Calculations on the Hf-Fe-Pt compound HfFe4Pt (F-43m, cubic) (spins up-up-down-down) with r²SCAN (remark: doubtful) yield an energy relative to the parallel start of 406.1 meV per Fe atom.
With HSE, we obtain for strontium iron bismuth oxide (SrFeBi2O6) (R3, rhombohedral) (spins up-up-down) (remark: doubtful: the k-mesh, or the interpolation on it, may be too coarse) an energy relative to the parallel start of -0.761 meV per Fe atom.
With r2SCAN+SOC, we obtain for sodium iron hydride (NaFeH3) (P6_3/mmc, hexagonal) (spins up-down-up-down) (remark: doubtful) an energy relative to the parallel start of 76.35 meV per Fe atom.
Calculations on the Mo-Fe-Ga compound MoFeGa (Imm2, orthorhombic) (spins up-up-down) with mBEEF (remark: doubtful: it includes the strain energy of another functional's geometry) yield an energy relative to the parallel start of -90.74 meV per Fe atom.